Crystal, Symmetry, System, Method, Result
tetragonal GdTe2 (gadolinium ditelluride), P4/nmm, "(100) face, 4.4 Å film", HSE, largest on-site spin moment 7.075 μ_B
PtCu5, P2/m, "(001) surface, 12.5 Å film", PET-OMAD-S (machine-learned potential), surface energy 1.76 J m-2